Crystal; Symmetry; Case; Theory; Remark; Result; measured
RuAs; P6_3/mmc, no. 194; -; DFT (r2SCAN); -; "rigidity modulus 73 GPa; elastic modulus (E) 193 GPa"; -
PrB2C2 (102) surface; P4/mbm, no. 127; -; DFT (r2SCAN); -; surface energy γ 1.76 J m⁻²; -
ThBiSb; Pnma, no. 62; -; r2SCAN+rVV10; -; "rigidity modulus 43 GPa; elastic modulus (E) 108 GPa"; -
In2TiSe5 (100) surface; P-1, no. 2; -; r2SCAN+rVV10; -; surface energy γ 0.39 J m⁻²; -
Cs2HgZn2GeTe6; C2/c, no. 15; -; DFT (r2SCAN); -; "crystallographic density Dx 5.25 g/cm3; energy above the convex hull of competing phases 3 meV atom⁻¹; atomisation energy per atom 2.49 eV per atom"; -
alpha-As2Te3; -; temperature: 300, carriers: holes, doping: 19; DFT (r2SCAN); -; "hole mobility μh at 300 K along the second-highest-mobility axis (AMSET) 362 cm²/(V s); polar optical phonon (POP) fraction of intrinsic hole scattering at 300 K 92 %; 1/τ_POP (holes, pure crystal, 300 K) 28.3 per ps; hole mobility at p = 10¹⁹ cm⁻³ and 300 K (AMSET) 213 cm²/(V s); electrical conductivity σ computed with AMSET for 10¹⁹ cm⁻³ hole doping at 300 K 341 S/cm; AMSET best-axis power factor S²σ at optimal hole doping at 300 K 29.1 μW/(cm K²)"; -
Nb3Mo2Tc3; Pmmm, no. 47; -; DFT (r2SCAN); -; bulk modulus 256 GPa; -
MgScCrS4; Imma; (110) surface; DFT (r2SCAN); may be polar; surface energy γ 0.81 J m⁻²; -
Al3AsS6; P63; (11-22) surface; DFT (r2SCAN); may be polar; surface energy γ 0.44 J m⁻²; -
Y2Sc2Zr2BeB11; Pm, no. 6; -; DFT (r2SCAN); -; "crystallographic density Dx 4.82 g/cm3; energy above the convex hull of competing phases 63 meV atom⁻¹; DOS at EF 0.29 per eV per atom"; -
Na4RuSi; P4/nmm, no. 129; -; DFT (r2SCAN); -; "ratio of the second-largest to the largest principal plasma energy 1; flat-surface absorptance averaged over the solar spectrum 30 %; T_vis (daylight, 10 nm thick film) 70 %; −ε1/ε2 at 633 nm 2.02; optical reflectivity at a wavelength of 633 nm 70 %; difference in reflectivity between polarization directions at a wavelength of 633 nm 13 points"; -
SmBiV2W2O12; P2_1, no. 4; -; r2SCAN+U; without scattering by spins; "κL along a at 300 K (BTE, r2SCAN+U) 2.84 W/(m K); lattice thermal conductivity along the b axis at 300 K (BTE, r2SCAN+U) 2.61 W/(m K); c-axis lattice thermal conductivity at 300 K from the Boltzmann transport equation with r2SCAN+U 2.19 W/(m K); phonon thermal conductivity κph in the direction where it is highest, from the Boltzmann equation with r2SCAN+U at 300 K 2.85 W/(m K); directionally averaged isotopically pure lattice thermal conductivity κ_lat at 300 K from the Boltzmann transport equation with r²SCAN+U 2.55 W/(m K)"; -
LiZnSn; F-43m; -; DFT (r2SCAN); -; "spectral width of the transparent region above the lowest plasmon frequency 0.00 eV; width of the hyperbolic energy window 0.00 eV; metric chroma (C*) 53; CIE L* 78; a* (CIE 1976 L*a*b*) 22; b* 49"; -
YBi7Au4O18 (001) surface; P1, no. 1; -; DFT (r2SCAN); -; surface energy γ 0.40 J m⁻²; -
Al2WSiON4; P3m1; -; DFT (r2SCAN); -; net magnetic moment μ 0.00 Bohr magnetons per atom; -
TlMoS2; P6_3/mmc, no. 194; -; rev-vdW-DF2; -; mean atomic volume 20.5 A^3/atom; -
zinc-blende AlSb; -; -; an independent-particle absorption spectrum (r2SCAN, shifted to G0W0's gap); by direct transitions alone, 0.50 eV above the indirect gap; optical absorption edge taken at α = 1 μm⁻¹ 2.50 eV; -
Sc3Ru4In; Im-3m, no. 229; -; DFT (r2SCAN); -; mean atomic volume 16.3 A^3/atom; -
TaNb2TeIBr3Cl3; Cm, no. 8; -; DD-r2SCANH with spin-orbit coupling; -; calculated electronic band gap 1.79 eV; -
Ba4GaSb3O12; I4_1/amd, no. 141; -; DFT (r2SCAN); -; electronic part of the relative permittivity at the r²SCAN level 6.32; -
Ba4Ca2NdAgHf8O24; Pm, no. 6; temperature: 300; DFT (r2SCAN); -; "LTC in the direction of easiest heat flow at 300 K from the phonon Boltzmann equation at the r2SCAN level 2.04 W/(m K); direction-averaged phonon thermal conductivity of the isotopically pure crystal at 300 K from the Boltzmann transport equation with r2SCAN 1.94 W/(m K); 4-phonon to total scattering rate ratio for heat-carrying modes (phonon BTE, r2SCAN, 300 K) 14.9 %; phonon mean free path at which the normalized cumulative κL reaches 0.5 (BTE with r2SCAN, T = 300 K) 8.5 nm; aa component of the lattice thermal conductivity tensor at 300 K (BTE with r2SCAN force constants) 2.00 W/(m K); lattice thermal conductivity along the b axis at 300 K (BTE, r2SCAN) 1.80 W/(m K)"; -
SnMoO4; I4_1/a, no. 88; -; r2SCAN with independent particles and HSE06's gap, at long wavelengths; -; "zero-frequency birefringence at the independent-particle level 0.194; static refractive index in the independent-particle approximation 2.53"; -
Bi3Co2NbO9; P2_1/c, no. 14; -; r2SCAN+U; -; "largest local moment 2.61 μB; magnetisation μ0M 0.00 T; energy of the lowest non-ferromagnetic order relative to the ferromagnetic state -28.6 meV per magnetic atom"; -
KHf2Ni2BiSb2; P3m1, no. 156; -; hybrid DFT (HSE06); -; calculated electronic band gap 0.14 eV; -
LiLaMg2; P42/mmc; -; DFT (r2SCAN); -; net magnetic moment μ 0.00 Bohr magnetons per atom; -
Cu6ZnGe2; P-62m, no. 189; -; DFT (r2SCAN); -; bulk modulus 132 GPa; -
BeZn2SiAsPSe2; Pmm2, no. 25; -; DFT (r2SCAN); -; mean atomic volume 20.0 A^3/atom; -
B2S3; Cc; -; DFT (r2SCAN); -; formation energy from the elements -0.42 eV per atom; B2S3 (phase not stated): formation enthalpy = -240.6 kJ/mol (298 K)
Li2CdSiTe4; I-4; (100) surface; DFT (r2SCAN); -; surface energy γ 0.32 J m⁻²; -
wurtzite AlAs; P63mc; -; DFT (r2SCAN); -; formation energy from the elements -0.62 eV per atom; AlAs (cubic, F-43m): formation enthalpy = -116.3 kJ/mol (298 K)
HgIn2Se2Br3; P-1, no. 2; -; r2SCAN+rVV10; -; "crystallographic density Dx 5.37 g/cm3; energy above the convex hull of competing phases 69 meV atom⁻¹; atomisation energy per atom 2.68 eV per atom"; -
Cu2Al2TeSe3; C2, no. 5; -; HSE06, of the electrons alone, at long wavelengths; -; "optical anisotropy Δn 0.009; index of refraction 2.576"; -